Simulation summary

chalcopyrite silver indium sulfide in I-42d, (001) in-plane biaxial strain of -1.5% | DFT (r2SCAN) | strain perpendicular to the (001) plane 2.256 %
Hf3TiRh2 in P4mm, -1.5% biaxial strain in the (001) plane | DFT (r2SCAN) | strain perpendicular to the (001) plane 1.911 %
chalcopyrite zinc germanium phosphide, (001) in-plane biaxial strain of -1% | DFT (r2SCAN) | strain perpendicular to the (001) plane 0.874 %
Ru2LaSiAs in I4mm, (001) in-plane biaxial strain of +0.5% | DFT (r2SCAN) | strain perpendicular to the (001) plane -0.481 %
Pb4CGe3 in P-4m2, -1.5% biaxial strain in the (001) plane | DFT (r2SCAN) | strain perpendicular to the (001) plane 1.694 %
RhIrMo2 in P4/mmm, (001) in-plane biaxial strain of +1.6% | DFT (r2SCAN) | strain perpendicular to the (001) plane -1.200 %
Zn4BeS5 in I-4m2, (001) in-plane biaxial strain of +1.2% | DFT (r2SCAN) | strain perpendicular to the (001) plane -1.336 %
Ni2B in I4/mcm, -1% biaxial strain in the (001) plane | DFT (r2SCAN) | strain perpendicular to the (001) plane 0.940 %
ThSi2-type YSi2 in I41/amd, +0.5% biaxial strain in the (001) plane | DFT (r2SCAN) | strain perpendicular to the (001) plane -0.707 %
scheelite-type barium tungstate, (001) in-plane biaxial strain of +2% | DFT (r2SCAN) | strain perpendicular to the (001) plane -1.979 %
InGa2P3 in I-4m2, +2.4% biaxial strain in the (001) plane | DFT (r2SCAN) | strain perpendicular to the (001) plane -2.268 %
SnGeSi4 in I-4m2, (001) in-plane biaxial strain of -1.5% | DFT (r2SCAN) | strain perpendicular to the (001) plane 1.122 %